Calculations on the reaction Ru(dmbd)(CO)3 → C9H9O3Ru* + H* (by C-H scission; Ru(dmbd)(CO)3 = tricarbonyl(2,3-dimethylbutadiene)ruthenium) on clean TiC (100) facet (1.21 nm² cell) with rev-vdW-DF2//r²SCAN+rVV10 (remark: not checked against measurements) yield an energy of the adsorbed products relative to the separated reactants, with surface annealing of -0.84 eV.